Crystal & Space group & Theory & Result \\
\hline
CuH3IO6·H2O & P212121 & r²SCAN+rVV10 & Vzz at the Cu nucleus -18.0 ×10²¹ V/m²; copper electric field gradient (EFG) asymmetry parameter 0.79; Cu quadrupolar coupling magnitude 95.9 MHz; position of the highest-frequency peak in the copper NQR spectrum 52.8 MHz; Vzz at the I nucleus 10.4 ×10²¹ V/m²; iodine electric field gradient (EFG) asymmetry parameter 0.79 \\
AgAl5Te8 & C2 & r²SCAN+rVV10 & Vzz at the Ag nucleus 0.98 ×10²¹ V/m²; silver electric field gradient (EFG) asymmetry parameter 0.78 \\
TlNbWO6 & Imma & r²SCAN & Vzz at the W nucleus 11.5 ×10²¹ V/m²; tungsten electric field gradient (EFG) asymmetry parameter 0.43 \\
RbCdSnBr5 & C2/c & r²SCAN+rVV10 & Vzz at the Sn nucleus -8.70 ×10²¹ V/m²; tin electric field gradient (EFG) asymmetry parameter 0.08 \\
Cr2FeB2 & Immm & r²SCAN & Vzz at the Cr nucleus 0.20 ×10²¹ V/m²; chromium electric field gradient (EFG) asymmetry parameter 0.35; Cr quadrupolar coupling magnitude 0.716 MHz; position of the highest-frequency peak in the chromium NQR spectrum 0.365 MHz; Vzz at the Fe nucleus -0.78 ×10²¹ V/m²; iron electric field gradient (EFG) asymmetry parameter 0.29 \\
CaZr2F10 & C2/c & r²SCAN & Vzz at the Ca nucleus -2.57 ×10²¹ V/m²; calcium electric field gradient (EFG) asymmetry parameter 0.65; Ca quadrupolar coupling magnitude 2.53 MHz; position of the highest-frequency peak in the calcium NQR spectrum 0.519 MHz; Vzz at the Zr nucleus 4.54 ×10²¹ V/m²; zirconium electric field gradient (EFG) asymmetry parameter 0.84 \\
Cs4KMg3F12 & Im-3m & r²SCAN & Vzz at the Cs nucleus 4.93 ×10²¹ V/m²; cesium electric field gradient (EFG) asymmetry parameter 0.00; Cs quadrupolar coupling magnitude 0.409 MHz; position of the highest-frequency peak in the cesium NQR spectrum 0.088 MHz; Vzz at the K nucleus 0.00 ×10²¹ V/m²; Vzz at the Mg nucleus -3.95 ×10²¹ V/m² \\
BiSb3O9 & P21/m & r²SCAN & Vzz at the Bi nucleus -10.3 ×10²¹ V/m²; bismuth electric field gradient (EFG) asymmetry parameter 0.47; Bi quadrupolar coupling magnitude 105 MHz; position of the highest-frequency peak in the bismuth NQR spectrum 17.1 MHz \\
Nb3MoS6 & P6322 & r²SCAN & Vzz at the Mo nucleus 9.82 ×10²¹ V/m²; molybdenum electric field gradient (EFG) asymmetry parameter 0.10; Mo quadrupolar coupling magnitude 5.23 MHz; position of the highest-frequency peak in the molybdenum NQR spectrum 1.56 MHz; Vzz at the S nucleus 2.35 ×10²¹ V/m²; sulfur electric field gradient (EFG) asymmetry parameter 0.35 \\
ordered Hf1.5Ti0.5Rh & P4mm & r²SCAN & Vzz at the Ti nucleus 1.33 ×10²¹ V/m²; titanium electric field gradient (EFG) asymmetry parameter 0.00; Ti quadrupolar coupling magnitude 7.95 MHz; position of the highest-frequency peak in the titanium NQR spectrum 1.70 MHz \\
Y3RhPt2Al2Sn & Amm2 & r²SCAN & Vzz at the Sn nucleus -5.47 ×10²¹ V/m²; tin electric field gradient (EFG) asymmetry parameter 0.49 \\
C14H28CdN2O12S2 & P-1 & r²SCAN+rVV10 & Vzz at the N nucleus 2.35 ×10²¹ V/m²; nitrogen electric field gradient (EFG) asymmetry parameter 0.17; N quadrupolar coupling magnitude 1.16 MHz; position of the highest-frequency peak in the nitrogen NQR spectrum 0.920 MHz; Vzz at the Cd nucleus 7.62 ×10²¹ V/m²; cadmium electric field gradient (EFG) asymmetry parameter 0.07 \\
LiPbUCl6 & P-31c & r²SCAN+U & Vzz at the Cl nucleus 5.81 ×10²¹ V/m²; chlorine electric field gradient (EFG) asymmetry parameter 0.81; Cl quadrupolar coupling magnitude 11.5 MHz; position of the highest-frequency peak in the chlorine NQR spectrum 6.33 MHz \\
GaSn & Cmcm & r²SCAN & Vzz at the Ga nucleus -2.32 ×10²¹ V/m²; gallium electric field gradient (EFG) asymmetry parameter 0.13; Ga quadrupolar coupling magnitude 9.59 MHz; position of the highest-frequency peak in the gallium NQR spectrum 4.81 MHz; Vzz at the Sn nucleus 8.94 ×10²¹ V/m²; tin electric field gradient (EFG) asymmetry parameter 0.44 \\
NaPbClF2 & Cmcm & r²SCAN & Vzz at the Cl nucleus -1.13 ×10²¹ V/m²; chlorine electric field gradient (EFG) asymmetry parameter 0.09; Cl quadrupolar coupling magnitude 2.23 MHz; position of the highest-frequency peak in the chlorine NQR spectrum 1.12 MHz; Vzz at the F nucleus 3.78 ×10²¹ V/m²; fluorine electric field gradient (EFG) asymmetry parameter 0.72 \\
Hf6FeGa2 & P-62m & r²SCAN & Vzz at the Fe nucleus 8.38 ×10²¹ V/m²; iron electric field gradient (EFG) asymmetry parameter 0.03; Vzz at the Ga nucleus 9.49 ×10²¹ V/m²; gallium electric field gradient (EFG) asymmetry parameter 0.01; Ga quadrupolar coupling magnitude 39.2 MHz; position of the highest-frequency peak in the gallium NQR spectrum 19.6 MHz \\